Simulation summary

Compound & Symmetry & Case & Theory & Remark & Result \\
\hline
4H-silicon carbide & - & F$_\text{C}$-C$_\text{Si}$ complex, on the hexagonal site of Si and the quasi-cubic site of C, and after taking an electron on the hexagonal site of C and the hexagonal site of Si, net spin 1 μB at charge -2 and 0 μB at charge -3, in a metastable form at charge -3 & HISS & one charge is never the lowest (negative U); such values missed their lab check & relaxation energy (charge -2, from the geometry of charge -3) 0.57 eV; Huang Rhys factor (charge -2, from the geometry of charge -3) 12; effective phonon energy (charge -2, along the -2/-3 configuration coordinate) 43 meV; relaxation energy (charge -3, from the geometry of charge -2) 0.56 eV; Huang Rhys factor (charge -3, from the geometry of charge -2) 12; effective phonon energy (charge -3, along the -2/-3 configuration coordinate) 40 meV \\
silicon-I & - & Bi$_\text{Si}$-Au$_\text{Si}$ complex, net spin 3 μB at charge +1 and 2 μB at charge 0, in a metastable form at charge 0 & HSE06 & the spin is unsure; such values missed their lab check & relaxation energy (charge +1, from the geometry of charge 0) 0.09 eV; Huang Rhys factor (charge +1, from the geometry of charge 0) 6.7; effective phonon energy (charge +1, along the +1/0 configuration coordinate) 14 meV; relaxation energy (charge 0, from the geometry of charge +1) 0.09 eV; Huang Rhys factor (charge 0, from the geometry of charge +1) 6.7; effective phonon energy (charge 0, along the +1/0 configuration coordinate) 14 meV \\
hafnia & Pca2$_{1}$ & Zr$_\text{Hf}$, net spin 0 μB at charge 0 and 1 μB at charge -1 & HSE06 & from an extrapolated curve; such values missed their lab check & relaxation energy (charge -1, from the geometry of charge 0) 0.75 eV; Huang Rhys factor (charge -1, from the geometry of charge 0) 17 \\
monoclinic gallium(III) oxide & - & H$_\text{i}$-Ca$_\text{Ga}$ complex, on the Ga site with 6 O neighbours at a mean 2.00 Å, net spin 1 μB at charge +1 and 0 μB at charge 0 & DD-r²SCAN & such values missed their lab check & relaxation energy (charge +1, from the geometry of charge 0) 1.22 eV; Huang Rhys factor (charge +1, from the geometry of charge 0) 34; effective phonon energy (charge +1, along the +1/0 configuration coordinate) 30 meV; relaxation energy (charge 0, from the geometry of charge +1) 1.46 eV; Huang Rhys factor (charge 0, from the geometry of charge +1) 36; effective phonon energy (charge 0, along the +1/0 configuration coordinate) 36 meV \\
α-quartz silicon dioxide & - & Sn$_\text{Si}$-S$_\text{O}$ complex, net spin 1 μB at charge +1 and 0 μB at charge 0 & DD-r²SCAN & such values missed their lab check & relaxation energy (charge +1, from the geometry of charge 0) 1.16 eV; Huang Rhys factor (charge +1, from the geometry of charge 0) 53; effective phonon energy (charge +1, along the +1/0 configuration coordinate) 16 meV; relaxation energy (charge 0, from the geometry of charge +1) 1.33 eV; Huang Rhys factor (charge 0, from the geometry of charge +1) 51; effective phonon energy (charge 0, along the +1/0 configuration coordinate) 20 meV \\
magnesia & Fm$\bar{3}$m & V$_\text{Mg}$, net spin 3 μB at charge +1 and 2 μB at charge 0 & HISS & such values missed their lab check & relaxation energy (charge +1, from the geometry of charge 0) 1.22 eV; Huang Rhys factor (charge +1, from the geometry of charge 0) 19; effective phonon energy (charge +1, along the +1/0 configuration coordinate) 56 meV; relaxation energy (charge 0, from the geometry of charge +1) 1.41 eV; Huang Rhys factor (charge 0, from the geometry of charge +1) 21; effective phonon energy (charge 0, along the +1/0 configuration coordinate) 62 meV \\
ordered Hf$_{0.5}$Zr$_{0.5}$O$_{2}$ & Pc & N$_\text{i}$, net spin 0 μB at charge -1 and 1 μB at charge -2 & HISS & one charge is never the lowest (negative U); from an extrapolated curve; such values missed their lab check & relaxation energy (charge -2, from the geometry of charge -1) 3.31 eV; Huang Rhys factor (charge -2, from the geometry of charge -1) 69 \\
β-Si3N4 & P63/m & C on Si's site next to C on Si's site, net spin 0 μB at charge 0 and 1 μB at charge -1, in a metastable form at charge -1 & DD-r²SCAN & one charge is never the lowest (negative U); the pair isn't bound at some charges; such values missed their lab check & relaxation energy (charge 0, from the geometry of charge -1) 1.22 eV; Huang Rhys factor (charge 0, from the geometry of charge -1) 12; effective phonon energy (charge 0, along the 0/-1 configuration coordinate) 93 meV; relaxation energy (charge -1, from the geometry of charge 0) 0.86 eV; Huang Rhys factor (charge -1, from the geometry of charge 0) 9.7; effective phonon energy (charge -1, along the 0/-1 configuration coordinate) 80 meV \\
zinc-blende GaAs & F-43m & N on As's site next to a vacancy of As, net spin 0 μB at charge +3 and 1 μB at charge +2 & HISS & one charge is never the lowest (negative U); such values missed their lab check & relaxation energy (charge +3, from the geometry of charge +2) 0.45 eV; Huang Rhys factor (charge +3, from the geometry of charge +2) 33; effective phonon energy (charge +3, along the +3/+2 configuration coordinate) 13 meV; relaxation energy (charge +2, from the geometry of charge +3) 0.31 eV; Huang Rhys factor (charge +2, from the geometry of charge +3) 25; effective phonon energy (charge +2, along the +3/+2 configuration coordinate) 12 meV \\
alpha-aluminum oxide & R$\bar{3}$c & W$_\text{Al}$, net spin 0 μB at charge -3 and 1 μB at charge -4 & HSE06 & one charge is never the lowest (negative U); an unsure charge correction; a lower state was found; such values missed their lab check & relaxation energy (charge -3, from the geometry of charge -4) 1.76 eV \\